rhombohedral Ba1 Cu2 Ni1 in R-3m, (11-20) face, 6.2 Å thick layer by PET-OMat-S (machine-learned potential) -> surface energy 0.88 J/m2
IrAsTe in Pca21, (010) surface, 6.2 Å film by rev-vdW-DF2 (remark: doubtful: it includes the strain energy of another functional's geometry) -> surface energy 1.02 J/m2